Simulation summary

Q: What does DFT (LDA) give for the (001) surface of CsAuSe2S in C2/c (14.1 Å film)?
A: The ionization energy is 5.0 eV.

Q: What does PET-MAD-S 1.6 (machine-learned potential) give for neutral V_La (15-fold site) in orthorhombic La₃Pd in #63 (24-atom supercell, Pd-rich conditions)?
A: The formation energy is 1.3 eV.

Q: What does DFT-r2SCAN give for the (010) surface of BaScAuTe3 in P21/m (13.0 Å film)?
A: The ionization energy is 4.8 eV.

Task: estimate the GAM result for the (100) facet of orthorhombic Cs₂MnO₄Rb in #44 (film 15.7 angstroms in thickness).
Answer: magnetic moment 0.2 μB per atom

Task: estimate the DFT-HSE06 result for Co_Ge in stannite-type Cu₂GeTe₄Zn (substituted fraction x = 1/4) (remark: doubtful: the moment doesn't fit the electron count, so bands are partly filled on this k-mesh).
Answer: calculated gap between filled and empty levels 0.000 eV, net spin moment of the cell 2.5 μB and largest spin moment on one atom 2.372 μB

Q: What does DFT-PBEsol give for the (100) facet of tetragonal AuCu₂S₄Si in #121 (film 10.7 angstroms in thickness)?
A: The surface energy is 0.5 J/m².

Task: estimate the PET-MAD-S 1.6 (machine-learned potential) result for hexagonal CN₂Nb₂W in #187.
Answer: formation energy -0.7 eV per atom

Q: What does HISS give for tetragonal Al₅CuIr₄ in #123?
A: The density of states within about 0.2 eV of the Fermi level is 0.155 states/eV per atom.

Q: What does r²SCAN+D3(BJ)-ATM+SOC give for neutral V_Se (6-fold site) in trigonal Sb₂Se in #164 (36-atom supercell, Se-rich conditions) (remark: doubtful: it includes the strain energy of another functional's geometry)?
A: The formation energy is 1.9 eV.

Q: What does DFT-PBEsol give for the (110) facet of tetragonal HfN₂V₂W in #99 (film 8.7 angstroms in thickness)?
A: The density of states within about 0.2 eV of the Fermi level is 0.697 states/eV per atom.

Q: What does r²SCAN+rVV10 give for hexagonal In₂Pt₃ in #194 (remark: doubtful)?
A: The density of states within about 0.4 eV of the Fermi level is 0.201 states/eV per atom.

Q: What does WC give for In_Sn in NiAs-type CuSn (with 25% indium)?
A: The density of states within about 0.4 eV of the Fermi level is 0.315 states/eV per atom.

Q: What does rSCAN give for Si_B in trigonal AlBN₂ in #156 (substituted fraction x = 1/9)?
A: The net spin moment of the cell is 1 μB and the largest spin moment on one atom is 0.097 μB.

Task: estimate the DFT-r2SCAN result for the (112̄0) facet of trigonal AgAl₂Cu₃ in #156 (film 5.5 angstroms in thickness) (remark: doubtful: the cells may differ in a second way, such as a distortion that only some of them made, so their differences needn't come from the stated change).
Answer: density of states within about 0.2 eV of the Fermi level 0.321 states/eV per atom

Q: What does DFT-r2SCAN give for the (010) facet of monoclinic La₆PS₅ in #12 (film 12.4 angstroms in thickness) (remark: doubtful)?
A: The density of states within about 0.2 eV of the Fermi level is 0.405 states/eV per atom.

Q: What does DFT-HSE06 give for the (110) facet of monoclinic Br₄Cl₂RuTl₂ in #12 (film 11.3 angstroms in thickness)?
A: The calculated band gap is 1.2 eV.

Q: What does vdW-DF3-opt2 give for the (100) facet of avogadrite (potassium fluoborate) in #62 (film 8.6 angstroms in thickness)?
A: The electron affinity is 1.6 eV.

Task: estimate the MGGAC result for Cs2SeF4Cl2 in I4/m.
Answer: hole mass (harmonic mean over directions) 3.842 m_e

Q: What does DFT-PBEsol give for In substituting for Lu in M'-LuTaO4 in P2/c (1 in 4)?
A: The calculated widest gap near the Fermi level is 3.829 eV and the calculated gap between filled and empty levels is 3.829 eV.

Q: What does r²SCAN+SOC give for vanadium replacing Ti (5-fold site) in hexagonal P₃Ti₅ in #193 (substituted fraction x = 1/20) (remark: doubtful: it includes the strain energy of another functional's geometry)?
A: The substitution energy is 0.8 eV.

Task: estimate the PET-MAD-S 1.6 (machine-learned potential) result for the (110) facet of orthorhombic AgAsLa₂ in #63 (film 8.0 angstroms in thickness).
Answer: surface energy 0.9 J/m²

Task: estimate the DFT (LDA) result for Ge9C in Cm.
Answer: density of states within about 0.4 eV of the Fermi level 0.075 states/eV per atom

Q: What does rev-vdW-DF2 give for triclinic S₂Se₂VW in #1?
A: The density of states within about 0.4 eV of the Fermi level is 0.546 states/eV per atom.

Q: What does HSEsol give for the (100) facet of tetragonal AuCuSi₂Y in #119 (film 6.1 angstroms in thickness)?
A: The calculated band gap is 0.0 eV.

Q: What does TM give for NaGaCl4 in P212121 (remark: doubtful: it includes the strain energy of another functional's geometry)?
A: The formation energy is -1.5 eV per atom.

Q: What does DFT-PBEsol give for the (001) facet of monoclinic AsIrTe in #14 (film 12.4 angstroms in thickness)?
A: The ionization energy is 4.8 eV.

Q: What does DFT-r2SCAN give for the (100) surface of Cs2IrFCl5 in I4mm (3.6 Å film)?
A: The largest spin moment on one atom is 0.547 μB.

Q: What does HSE12 give for B_C (site 2 of 2) in rhombohedral C₄NTi₅ in #166 (substituted fraction x = 1/16)?
A: The density of states within about 0.4 eV of the Fermi level is 0.111 states/eV per atom.

Task: estimate the DFT-r2SCAN result for the (101) facet of tetragonal Fe₂Ni₂PdPt in #123 (film 10.2 angstroms in thickness).
Answer: density of states within about 0.2 eV of the Fermi level 0.791 states/eV per atom, spin polarisation near the Fermi level -57.53 % and largest spin moment on one atom 3.264 μB

Q: What does DFT (LDA) give for the (100) facet of monoclinic Co₅Pd₂ in #12 (film 8.4 angstroms in thickness)?
A: The work function is 5.0 eV.

Task: estimate the N12 result for monoclinic Cu₂InSi in #11.
Answer: density of states within about 0.2 eV of the Fermi level 0.303 states/eV per atom

Task: estimate the DFT-r2SCAN result for tetragonal Co₈Rh in #139.
Answer: density of states within about 0.2 eV of the Fermi level 0.725 states/eV per atom, spin polarisation near the Fermi level -63.52 %, shear modulus (Hill average) 103.3 GPa, Young's modulus (Hill average) 266.4 GPa, elastic constant C11 379.3 GPa and elastic constant C12 77.49 GPa